one boron atom introduced into the amorphous TaN structure (in one cell, at the highest saddle of the easiest endless path, with nearby atoms N 2.02, N 2.09, Ta 2.14, Ta 2.20, Ta 2.21, Ta 2.36, Ta 2.43 Å away, without zero-point energy) was studied in RPBE on rescaled r2SCAN geometries (remark: not checked against measurements; for H in metallic glasses such barriers are mostly above the measured ones; a learned potential made the glass), where its effective permeation barrier per atom, relative to α-rhombohedral B equals 2.33 eV.